| compound | system | functional | mean Na charge state from Bader partitioning, positive for electron loss [e] | mean Hf charge state from Bader partitioning, positive for electron loss [e] | mean Zr charge state from Bader partitioning, positive for electron loss [e] | mean O charge state from Bader partitioning, positive for electron loss [e] |
|---|---|---|---|---|---|---|
| antipolar orthorhombic (Pbca) Hf0.5Zr0.5O2 with Na on 6.25% of the cation sites and compensating vacancies on 4.69% of the O sites | stress-free, one quasi-random Hf15Zr15Na2O61 cell | r2SCAN+rVV10 | 0.88 | 2.72 | 2.67 | -1.35 |